First-principles data

orthorhombic SbAsS₃ (Pnma), Cd_As defect by the study of a defect (r2SCAN+rVV10, against HSE06's band edges) → E_f(defect) at E_F = (E_V + E_C)/2 for the most favorable chemical potentials -0.29 eV